DFT results

tetragonal LaScSb (I4/mmm), isolated Si solute atom by r2SCAN+rVV10 (remark: it replaces Sb) -> solution energy E_sol at solute saturation 0.26 eV, solute-induced volume change -8.7 Å³ per solute atom
alpha-molybdenum disilicide (I4/mmm), isolated Mg solute atom by DFT-r2SCAN (remark: it replaces Si) -> solution energy E_sol at solute saturation 0.97 eV, solute-induced volume change 5.0 Å³ per solute atom
L12 NiPt3 (Pm-3m), isolated Mn solute atom by DFT-r2SCAN (remark: it replaces Ni) -> solution energy E_sol at solute saturation -0.03 eV, solute-induced volume change 2.7 Å³ per solute atom, magnetic moment m of the solute 4.0 μB
cubic Sc3In (Pm-3m), isolated Zn solute atom by DFT-r2SCAN (remark: it replaces In) -> solution energy E_sol at solute saturation 0.51 eV, solute-induced volume change -7.2 Å³ per solute atom
hexagonal tantalum disilicide, isolated Sr solute atom by DFT-r2SCAN (remark: it replaces Ta) -> solution energy E_sol at solute saturation 5.19 eV, solute-induced volume change 16.8 Å³ per solute atom, strongest solute–vacancy binding energy among neighboring sites 1.36 eV
Ba2IrO4 (I4/mmm), dilute Hf solute by DFT-r2SCAN (remark: it replaces Ir) -> solution energy E_sol at solute saturation -0.30 eV, solute-induced volume change 8.9 Å³ per solute atom
hexagonal CrNb4S8 (P63/mmc), isolated Al solute atom by DFT-r2SCAN (remark: it replaces Cr) -> solution energy E_sol at solute saturation 0.01 eV, solute-induced volume change 0.7 Å³ per solute atom
vanadium aluminum carbide MAX phase, isolated Ti solute atom by DFT-r2SCAN (remark: it replaces V) -> solution energy E_sol at solute saturation 0.03 eV, solute-induced volume change 2.2 Å³ per solute atom
MnPt (P4/mmm), dilute S solute by DFT-r2SCAN (remark: it replaces Pt) -> solution energy E_sol at solute saturation 2.89 eV, solute-induced volume change 4.5 Å³ per solute atom
AgAu2 (Immm), dilute Te solute by DFT-r2SCAN (remark: it replaces Au) -> solution energy E_sol at solute saturation 1.06 eV, solute-induced volume change 10.1 Å³ per solute atom
type-I clathrate Ba4Si23, isolated Sr solute atom by DFT-r2SCAN (remark: it replaces Ba) -> solution energy E_sol at solute saturation -0.37 eV, solute-induced volume change -4.5 Å³ per solute atom
AlB2-type tantalum diboride (P6/mmm), isolated Ag solute atom by DFT-r2SCAN (remark: it replaces Ta) -> solution energy E_sol at solute saturation 2.60 eV, solute-induced volume change 3.3 Å³ per solute atom, strongest solute–vacancy binding energy among neighboring sites 0.28 eV
D023-ZrGa3, isolated Cu solute atom by DFT-r2SCAN (remark: it replaces Ga) -> solution energy E_sol at solute saturation -0.07 eV, solute-induced volume change -3.8 Å³ per solute atom
C15 TaCo2 (Fd-3m), isolated Mn solute atom by DFT-r2SCAN (remark: it replaces Ta) -> solution energy E_sol at solute saturation 0.08 eV, solute-induced volume change -3.1 Å³ per solute atom, magnetic moment m of the solute 3.7 μB
B2 CoGa, isolated W solute atom by DFT-r2SCAN (remark: it replaces Ga) -> solution energy E_sol at solute saturation 0.22 eV, solute-induced volume change 5.6 Å³ per solute atom
SrRh2Ga2 (Fddd), dilute Si solute by DFT-r2SCAN (remark: it replaces Ga) -> solution energy E_sol at solute saturation -0.06 eV, solute-induced volume change -2.3 Å³ per solute atom